Calculated properties

## Y4Sc3InN8 [Imm2], Hf substituting for Y (site 4 of 4), 1 in 8
r2SCAN+SOC results
remark: doubtful
substitution energy: -0.44 eV

## tetragonal RhVTa2 [P42/mmc, #131], Ti substitutional on Ta (Ti_Ta), 1 out of 16
HSE06 results
substitution energy: -0.41 eV